{"compound": "NbO8TaY2", "space_group": "C2", "system": "uniaxial [010] strain of -1.5%", "method": "DFT (r2SCAN)", "energy difference ΔE with respect to the unstrained lattice [meV per atom]": 1.841, "uniaxial stress σ (positive in tension) [GPa]": -3.072}
{"compound": "BaIP", "space_group": "Cc", "system": "under biaxial strain of -1.2% in the (100) plane", "method": "DFT-PBEsol", "energy difference ΔE with respect to the unstrained lattice [meV per atom]": 0.487, "mean in-plane normal stress in the tension-positive convention [GPa]": -0.179}
{"compound": "Al2As6In5P", "space_group": "Imm2", "system": "under biaxial strain of -1% in the (001) plane", "method": "PET-OMat-S+D3(BJ) (machine-learned potential)", "energy difference ΔE with respect to the unstrained lattice [meV per atom]": 1.326, "mean in-plane normal stress in the tension-positive convention [GPa]": -0.817}
{"compound": "Al3InN4", "space_group": "Cm", "system": "uniaxial [010] strain of -0.75%", "method": "PET-OMat-S (machine-learned potential)", "energy difference ΔE with respect to the unstrained lattice [meV per atom]": 0.552, "uniaxial stress σ (positive in tension) [GPa]": -2.014}
{"compound": "As4In6NP", "space_group": "Pmm2", "system": "under biaxial strain of +1.2% in the (001) plane", "method": "PET-OMat-S (machine-learned potential)", "energy difference ΔE with respect to the unstrained lattice [meV per atom]": 1.782, "mean in-plane normal stress in the tension-positive convention [GPa]": 0.885}
{"compound": "TaW4C5", "space_group": "P-6m2", "system": "+3% biaxial strain in the (0001) plane", "method": "SevenNet-l3i5 (machine-learned potential)", "energy difference ΔE with respect to the unstrained lattice [meV per atom]": 40.59, "mean in-plane normal stress in the tension-positive convention [GPa]": 18.95}
{"compound": "Al2AsP", "space_group": "R3m", "system": "under biaxial strain of -2.4% in the (0001) plane", "method": "WC", "energy difference ΔE with respect to the unstrained lattice [meV per atom]": 14.11, "mean in-plane normal stress in the tension-positive convention [GPa]": -4.436}
{"compound": "Cd2HgS2Se", "space_group": "P3m1", "system": "under biaxial strain of -0.8% in the (0001) plane", "method": "LAK", "energy difference ΔE with respect to the unstrained lattice [meV per atom]": 1.097, "mean in-plane normal stress in the tension-positive convention [GPa]": -0.743}
{"compound": "N2NbZr", "space_group": "P-6m2", "system": "under biaxial strain of -3% in the (0001) plane", "method": "SevenNet-l3i5 (machine-learned potential)", "energy difference ΔE with respect to the unstrained lattice [meV per atom]": 35.61, "mean in-plane normal stress in the tension-positive convention [GPa]": -17.03}
{"compound": "GaInO6Sc2", "space_group": "R3", "system": "under biaxial strain of -1.5% in the (0001) plane", "method": "PET-OMat-S (machine-learned potential)", "energy difference ΔE with respect to the unstrained lattice [meV per atom]": 5.627, "mean in-plane normal stress in the tension-positive convention [GPa]": -5.256}
{"compound": "InN3ScY", "space_group": "I4mm", "system": "under biaxial strain of +4.5% in the (110) plane", "method": "PET-OMat-S (machine-learned potential)", "energy difference ΔE with respect to the unstrained lattice [meV per atom]": 37.51, "mean in-plane normal stress in the tension-positive convention [GPa]": 8.644}
{"compound": "rhombohedral In2O3", "system": "applied [1-100]–[0001] shear of +3%", "method": "DFT-PBEsol", "energy difference ΔE with respect to the unstrained lattice [meV per atom]": 2.136, "τ [GPa]": 1.786}
{"compound": "h-BN", "space_group": "P63/mmc", "system": "+2.4% uniaxial strain along [11-20], other dimensions held", "method": "GFN1-xTB (tight binding)", "energy difference ΔE with respect to the unstrained lattice [meV per atom]": 13.29, "uniaxial stress σ (positive in tension) [GPa]": 18.85}
{"compound": "Ba2O6SnTi", "space_group": "Amm2", "system": "uniaxially strained by +2% along [001], zero transverse strain", "method": "rigid-ion Morse (force field)", "remark": "doubtful", "energy difference ΔE with respect to the unstrained lattice [meV per atom]": 4.632, "uniaxial stress σ (positive in tension) [GPa]": 5.398}
{"compound": "AlGaO8Sc2Si", "space_group": "Cm", "system": "under biaxial strain of -1% in the (010) plane", "method": "DFT-PBEsol", "energy difference ΔE with respect to the unstrained lattice [meV per atom]": 2.257, "mean in-plane normal stress in the tension-positive convention [GPa]": -3.532}
{"compound": "SeTeZn2", "space_group": "P3m1", "system": "under biaxial strain of -0.75% in the (11-20) plane", "method": "DFT-PBE", "energy difference ΔE with respect to the unstrained lattice [meV per atom]": 0.971, "mean in-plane normal stress in the tension-positive convention [GPa]": -0.690}
{"compound": "Hf2NbO8Zr", "space_group": "Pmm2", "system": "under biaxial strain of +1.6% in the (001) plane", "method": "DFT-PBEsol", "energy difference ΔE with respect to the unstrained lattice [meV per atom]": 9.744, "mean in-plane normal stress in the tension-positive convention [GPa]": 9.181}
{"compound": "PbGeC2", "space_group": "P-4m2", "system": "+2% uniaxial strain along [110]", "method": "DFT-PBE", "energy difference ΔE with respect to the unstrained lattice [meV per atom]": 2.975, "uniaxial stress σ (positive in tension) [GPa]": 3.071}
{"compound": "Ag5MnV", "space_group": "Cm", "system": "applied [010]–[001] shear of +2.25%", "method": "PET-OMat-S (machine-learned potential)", "remark": "not the ground state", "energy difference ΔE with respect to the unstrained lattice [meV per atom]": 1.524, "τ [GPa]": 1.258}
{"compound": "As2Br2TaV", "system": "two-dimensional structure, -0.5% in-plane biaxial strain", "method": "PET-OMat-S (machine-learned potential)", "energy difference ΔE with respect to the unstrained lattice [meV per atom]": 0.373, "average in-plane stress σ_2D (+ tensile, − compressive) [N/m]": -0.342}
{"compound": "Co2MgO4", "space_group": "Pmmn", "system": "under biaxial strain of -3.6% in the (100) plane", "method": "PET-OMAD-S (machine-learned potential)", "energy difference ΔE with respect to the unstrained lattice [meV per atom]": 28.22, "mean in-plane normal stress in the tension-positive convention [GPa]": -13.76}
{"compound": "Hf2TiSnS8", "system": "sheet, +0.8% biaxial strain in its plane", "method": "SevenNet-0 (machine-learned potential)", "energy difference ΔE with respect to the unstrained lattice [meV per atom]": 1.104, "average in-plane stress σ_2D (+ tensile, − compressive) [N/m]": 0.579}
{"compound": "MoO12W3", "space_group": "P4/mmm", "system": "under biaxial strain of -2.4% in the (110) plane", "method": "SevenNet-0 (machine-learned potential)", "energy difference ΔE with respect to the unstrained lattice [meV per atom]": 21.75, "mean in-plane normal stress in the tension-positive convention [GPa]": -10.51}
{"compound": "AsGaInP", "space_group": "Pm", "system": "under biaxial strain of +3% in the (100) plane", "method": "PET-OMat-S (machine-learned potential)", "energy difference ΔE with respect to the unstrained lattice [meV per atom]": 17.22, "mean in-plane normal stress in the tension-positive convention [GPa]": 3.499}
{"compound": "AuLa", "space_group": "Cmcm", "system": "applied [100]–[001] shear of +6.75%", "method": "PET-OMAD-S (machine-learned potential)", "remark": "doubtful: it relaxed to a cell whose proportions differ from the given one's by over 8%", "energy difference ΔE with respect to the unstrained lattice [meV per atom]": 8.820, "τ [GPa]": 1.676}
{"compound": "Ge5N8Si", "space_group": "Cc", "system": "under biaxial strain of -2.4% in the (001) plane", "method": "DFT (r2SCAN)", "energy difference ΔE with respect to the unstrained lattice [meV per atom]": 17.20, "mean in-plane normal stress in the tension-positive convention [GPa]": -9.682}
{"compound": "CdZnS2", "space_group": "Ima2", "system": "-1.5% biaxial strain in the (100) plane", "method": "PET-OMat-S+D3(BJ) (machine-learned potential)", "energy difference ΔE with respect to the unstrained lattice [meV per atom]": 3.297, "mean in-plane normal stress in the tension-positive convention [GPa]": -1.597}
{"compound": "Rb2GeS3", "space_group": "C2/m", "system": "+1.5% biaxial strain in the (001) plane", "method": "DFT-PBEsol", "energy difference ΔE with respect to the unstrained lattice [meV per atom]": 0.781, "mean in-plane normal stress in the tension-positive convention [GPa]": 0.456}
{"compound": "MoSi4Ti3", "space_group": "Pmmm", "system": "under biaxial strain of -1.5% in the (010) plane", "method": "DFT (r2SCAN)", "remark": "doubtful", "energy difference ΔE with respect to the unstrained lattice [meV per atom]": 6.551}
{"compound": "MoS4Se2W2", "system": "two-dimensional structure, +3% in-plane biaxial strain", "method": "DFT-PBEsol", "energy difference ΔE with respect to the unstrained lattice [meV per atom]": 25.64, "average in-plane stress σ_2D (+ tensile, − compressive) [N/m]": 4.547}
{"compound": "tetragonal perovskite BaO3Ti", "system": "(001) in-plane biaxial strain of +1%, no out-of-plane cell relaxation", "method": "rigid-ion Morse (force field)", "remark": "doubtful", "energy difference ΔE with respect to the unstrained lattice [meV per atom]": 2.767, "mean in-plane normal stress in the tension-positive convention [GPa]": 3.363}
{"compound": "Al2As8Ga3In3", "space_group": "P3m1", "system": "under biaxial strain of -2.4% in the (0001) plane", "method": "GFN1-xTB (tight binding)", "energy difference ΔE with respect to the unstrained lattice [meV per atom]": 10.14, "mean in-plane normal stress in the tension-positive convention [GPa]": -2.887}